Computed values

- adsorbate-free Mo (110) facet, I atom (bonded to 3 Mo of the surface) of reacted EtI (split into C2H5 (on Mo) and I (on Mo)), 0.89 nm⁻² coverage: r2SCAN+rVV10 (remark: other products may be lower) shortest bond length I-Mo (to the surface) 2.85 Å, longest bond length I-Mo (to the surface) 2.86 Å, height above the adsorbate-free surface's top heavy atom 2.3 Å